We ran r2SCAN-D4//ωB97X-D3(BJ) on the reaction Ru(C2H5)(C5H5)(CO)2 + TiCl₄ → RuCl(C5H5)(CO)2 + Ti(C₂H₅)Cl₃ in the gas phase (remark: not checked against measurements) and found that its H(TS) − H(separated reactants) at 298 K on the singlet (S = 0) surface is 140.0 kJ mol⁻¹.
We ran PW6B95-D3(BJ)//ωB97X-D3(BJ) on the gas-phase abstraction Pt(CH3)2(cod) + NH2 → Pt(cyclo[CH2CH2CHCHCH2CHCHCH])(CH3)2 + NH3 (cod: 1,5-cyclooctadiene) (remark: the same calculation in ωB97M-V missed its lab check on activation energies) and found that its activation enthalpy at 298 K relative to the separated reactants on the doublet surface is 6.2 kJ mol⁻¹.
When the gas-phase conversion of Ti(CH₃)Cl₃ to Ti(NH₂NH)Cl₃ via protonolysis by N₂H₄ with release of CH₄ is calculated with r2SCAN-D4//ωB97X-D3(BJ) (remark: the same calculation in ωB97M-V missed its lab check on activation energies), the H(TS) − H(separated reactants) at 298 K on the singlet (S = 0) surface is 4.0 kJ mol⁻¹.
We ran ωB97M-V//ωB97X-D3(BJ) on the gas-phase conversion of Ti(OH)F₃ to Ti(OH)₂F₂ via protonolysis by H₂O with release of HF (remark: this method missed its lab check on activation energies; the saddle lies below the separated products) and found that its H(TS) − H(separated reactants) at 298 K on the singlet (S = 0) surface is 31.5 kJ mol⁻¹.
When the gas-phase conversion of BHBr₂ to BH₂Br via protonolysis by H₂ with release of HBr is calculated with r2SCAN-D4//ωB97X-D3(BJ) (remark: the same calculation in ωB97M-V missed its lab check on activation energies), the H(TS) − H(separated reactants) at 298 K on the singlet (S = 0) surface is 103.5 kJ mol⁻¹.
We ran PBE0-D3(BJ)//ωB97X-D3(BJ) on the gas-phase oxidative addition of HF to RhCl(CO) to form RhHClF(CO) (remark: the same calculation in ωB97M-V missed its lab check on activation energies) and found that its enthalpic barrier at 298 K from infinitely separated reactants along the triplet reaction path is 144.7 kJ mol⁻¹.
When the gas-phase oxygen transfer Ir(C2H4)(acac) + N2O → IrO(C2H4)(acac) + N2 (acac: acetylacetonate) is calculated with PW6B95-D3(BJ)//ωB97X-D3(BJ) (remark: the same calculation in ωB97M-V missed its lab check on activation energies; spin-contaminated; strong spin-orbit coupling is left out; a far lower saddle may exist), the H(TS) − H(separated reactants) at 298 K on the singlet (S = 0) surface is -10.0 kJ mol⁻¹.
We ran ωB97M-V//ωB97X-D3(BJ) on the gas-phase ligand exchange Ni(CH2CHCH2)Cp + In(CH3)3 → Ni(CH3)Cp + In(CH2CHCH2)(CH3)2 (remark: not checked against measurements; the saddle lies below the separated products; part of the path wasn't followed, so the barrier may be higher) and found that its H(TS) − H(separated reactants) at 298 K on the singlet (S = 0) surface is 64.9 kJ mol⁻¹.
When the gas-phase oxidative addition of H₂S to MoCl₄ to form MoH(SH)Cl₄ is calculated with CCSD(T)//ωB97X-D3(BJ) (remark: the same calculation in ωB97M-V missed its lab check on activation energies; its basis overbinds saddles with such heavy atoms, so the barrier is probably too low), the H(TS) − H(separated reactants) at 298 K on the singlet (S = 0) surface is 98.3 kJ mol⁻¹.
When the gas-phase protolysis Al(CH₃CH(CH₃)O)(CH₃)₂ + CH₃OH → Al(CH₃CH(CH₃)O)(CH₃O)(CH₃) + CH₄ is calculated with CCSD(T)//ωB97X-D3(BJ) (remark: the same calculation in ωB97M-V missed its lab check on activation energies), the H(TS) − H(separated reactants) at 298 K on the singlet (S = 0) surface is -12.3 kJ mol⁻¹.
We ran PW6B95-D3(BJ)//ωB97X-D3(BJ) on the gas-phase oxidative addition of HBr to RhCl₃ to form RhHBrCl₃ (remark: the same calculation in ωB97M-V missed its lab check on activation energies; a ground state's spin is unsure) and found that its enthalpic barrier at 298 K from infinitely separated reactants along the triplet reaction path is 56.9 kJ mol⁻¹.
We ran ωB97M-V//ωB97X-D3(BJ) on the gas-phase silylation Co(acac)2 + Si2H6 → Co(SiH3)(acac) + SiH3OC(CH3)(CHC(CH3)(O)) (acac: acetylacetonate) (remark: not checked against measurements; the saddle lies below the separated products) and found that its activation enthalpy ΔH‡ at 298 K (quartet pathway, relative to isolated reactants) is 107.9 kJ mol⁻¹.
We ran PBE0-D3(BJ)//ωB97X-D3(BJ) on the gas-phase reaction WOCl₄ + CH₃CH(CH₃)OH → WO(CH₃CH(CH₃)O)Cl₃ + HCl (remark: the same calculation in ωB97M-V missed its lab check on activation energies) and found that its H(TS) − H(separated reactants) at 298 K on the singlet (S = 0) surface is -15.7 kJ mol⁻¹.
We ran r2SCAN-D4//ωB97X-D3(BJ) on the gas-phase conversion of SnCl₂ to Sn(CH₃S)Cl via protonolysis by CH₃SH with release of HCl (remark: the same calculation in ωB97M-V missed its lab check on activation energies; the saddle lies below the separated products) and found that its H(TS) − H(separated reactants) at 298 K on the singlet (S = 0) surface is -5.7 kJ mol⁻¹.
When the gas-phase conversion of Si(CH₃)₄ to SiBr(CH₃)₃ via protonolysis by HBr with release of CH₄ is calculated with PW6B95-D3(BJ)//ωB97X-D3(BJ) (remark: the same calculation in ωB97M-V missed its lab check on activation energies), the H(TS) − H(separated reactants) at 298 K on the singlet (S = 0) surface is 130.5 kJ mol⁻¹.
When the gas-phase ligand exchange MoO2(acac)2 + SiH(CH3)3 → MoH(O)2(acac) + Si(CH3)3(OC(CH3)(CHC(CH3)(O))) (acac: acetylacetonate) is calculated with PBE0-D3(BJ)//ωB97X-D3(BJ) (remark: not checked against measurements; part of the path wasn't followed, so the barrier may be higher), the H(TS) − H(separated reactants) at 298 K on the singlet (S = 0) surface is 127.0 kJ mol⁻¹.
We ran PW6B95-D3(BJ)//ωB97X-D3(BJ) on the gas-phase abstraction Sc(Me-amd)3 + H → Sc(CH3NC(CH3)NCH2)(Me-amd)2 + H2 (Me-amd: N,N'-dimethylacetamidinate) (remark: the same calculation in ωB97M-V missed its lab check on activation energies) and found that its activation enthalpy at 298 K relative to the separated reactants on the doublet surface is -6.9 kJ mol⁻¹.
When the gas-phase protolysis MoCp2Cl2 + HI → MoCp2ClI + HCl is calculated with PBE0-D3(BJ)//ωB97X-D3(BJ) (remark: the same calculation in ωB97M-V missed its lab check on activation energies; spin-contaminated), the H(TS) − H(separated reactants) at 298 K on the singlet (S = 0) surface is 54.7 kJ mol⁻¹.
When TaH(CH₃)₃Cl + SiH₄ → TaH₂(CH₃)₃ + SiH₃Cl (gas-phase ligand exchange) is calculated with PBE0-D3(BJ)//ωB97X-D3(BJ) (remark: not checked against measurements; the saddle lies below the separated products), the H(TS) − H(separated reactants) at 298 K on the singlet (S = 0) surface is 74.4 kJ mol⁻¹.
We ran r2SCAN-D4//ωB97X-D3(BJ) on the gas-phase conversion of B(CH₃)₃ to BI(CH₃)₂ via protonolysis by HI with release of CH₄ (remark: the same calculation in ωB97M-V missed its lab check on activation energies) and found that its H(TS) − H(separated reactants) at 298 K on the singlet (S = 0) surface is 46.5 kJ mol⁻¹.
We ran ωB97M-V//ωB97X-D3(BJ) on the gas-phase addition Mo((CH3)3CN)2Cl2 + SiH2Cl2 → Mo(SiH2ClNC(CH3)3)((CH3)3CN)Cl3 (remark: not checked against measurements; part of the path wasn't followed, so the barrier may be higher) and found that its H(TS) − H(separated reactants) at 298 K on the singlet (S = 0) surface is 60.4 kJ mol⁻¹.
When the gas-phase ligand exchange TaI5 + SiH(CH3)3 → TaHI4 + SiI(CH3)3 is calculated with ωB97M-V//ωB97X-D3(BJ) (remark: not checked against measurements), the H(TS) − H(separated reactants) at 298 K on the singlet (S = 0) surface is 34.2 kJ mol⁻¹.
When the abstraction reaction B(CH₃)₃ + NH₂ → B(CH₂)(CH₃)₂ + NH₃ in the gas phase is calculated with PBE0-D3(BJ)//ωB97X-D3(BJ) (remark: the same calculation in ωB97M-V missed its lab check on activation energies), the activation enthalpy at 298 K relative to the separated reactants on the doublet surface is 8.5 kJ mol⁻¹.
When the gas-phase abstraction Mo((CH3)3CN)2Cl2 + CH3 → Mo((CH3)3CN)2Cl + CH3Cl is calculated with r2SCAN-D4//ωB97X-D3(BJ) (remark: the same calculation in ωB97M-V missed its lab check on activation energies; the saddle lies below the separated products), the activation enthalpy at 298 K relative to the separated reactants on the doublet surface is 72.7 kJ mol⁻¹.